formula; symmetry; system; theory; remark; formation energy [eV]
Ca2Ir4ZnP3; P-4m2; neutral interstitial Ca (Ca_i), 30-atom simulation cell, with respect to the elemental phases; DFT-r2SCAN; doubtful; 3.89
Ca2Ir2Al3; C2/m; neutral Ir-on-Al antisite defect (Ir_Al) (next to 3 Al and 3 Ir), 28-atom simulation cell, with respect to the elemental phases; SevenNet-0 (machine-learned potential); -; 0.86
Pt8Ag; I4/mmm; neutral Pt vacancy (V_Pt) (next to 10 Pt), supercell size: 27 atoms, chemical potential limit: Pt-rich; DFT-HSE06; doubtful: it includes the strain energy of another functional's geometry; 1.53
TaRuPtPd; Pmmm; neutral O in an interstitial position (O_i), 32-atom simulation cell, with respect to the elemental phases; DFT-r2SCAN; -; 0.24
Mn2RhSe4; P1; neutral Mn vacancy (6-fold site), 35-atom cell, from the pure elements; DFT-PBEsol; -; 0.32
SrRhAuGa2; P4/nmm; neutral Rh-on-Au antisite defect (Rh_Au), 30-atom simulation cell, with respect to the elemental phases; DFT-PBEsol; -; 0.03
HfGe3Si2N8; R3m; neutral Ge vacancy (V_Ge), 28-atom simulation cell, with respect to the elemental phases; DFT-r2SCAN; -; 4.34
Hf3Zr3VBi2; P31m; neutral Zr vacancy (Vac_Zr), 27-atom simulation cell, with respect to the elemental phases; DFT-r2SCAN; -; 2.19
Zn2SnSe4; P-42m; neutral Zn interstitial, 28-atom cell, from the pure elements; MACE-MPA-0 (machine-learned potential); doubtful; -0.73
Hf2Zr5C7; R-3m; neutral Zr vacancy (site 3 of 3), 42-atom cell, from the pure elements; rev-vdW-DF2; doubtful: it includes the strain energy of another functional's geometry; 9.58
Pb2CdSSe2; I4mm; neutral S-on-Cd antisite defect (S_Cd), 30-atom simulation cell, with respect to the elemental phases; DFT-r2SCAN; -; 2.82
Ir3CuAl4; P4/mmm; neutral Ir vacancy (V_Ir) (site 2 of 2), 32-atom simulation cell, with respect to the elemental phases; DFT-r2SCAN; -; 1.82